HSE06 on r2SCAN geometries gives a Ga atom (bonded to 4 O; 3.60 Å from the defect) at interstitial H (charge -1; as a hydroxyl; nearest metals Ga at 2.3 Å, Zn at 2.5 Å, Zn at 2.6 Å, In at 3.0 Å and Zn at 3.1 Å) in amorphous phase of InGaZnO4 (3 K/ps quench) (remark: such values missed their lab check; a learned potential made the glass; it may ionize in a larger cell; metals trap two of the electrons, and in HSE06 such forms are almost never as stable as charge +1) a gallium-71 quadrupolar coupling C_Q of 21.1 MHz.
LAK on r2SCAN geometries gives a Ga atom (bonded to 5 O; 4.00 Å from the defect) at interstitial H (charge -1; as H on metal; nearest metals Ga at 1.6 Å, Ga at 2.5 Å, Ga at 2.6 Å, Ga at 2.8 Å and Ga at 3.7 Å) in amorphous Ga2O3 (remark: such values missed their lab check; a learned potential made the glass; usually not the lowest form at this charge; includes a lasting rearrangement of the glass) a gallium-71 quadrupolar coupling C_Q of 18.4 MHz.
HSE06 on r2SCAN geometries gives a Ga atom (bonded to 4 O; 3.05 Å from the defect) at an O vacancy holding two H (charge +2; as one H on metal and a hydroxyl; the missing O was bonded to 1 Ga and 3 Zn; nearest metals Ga at 1.7 Å, Zn at 2.1 Å, Zn at 2.2 Å, Zn at 2.7 Å and Ga at 3.0 Å) in amorphous In-Ga-Zn oxide (In:Ga:Zn = 1:3:2) (remark: such values missed their lab check; a learned potential made the glass; includes a lasting rearrangement of the glass) a gallium-71 quadrupolar coupling C_Q of 8.8 MHz.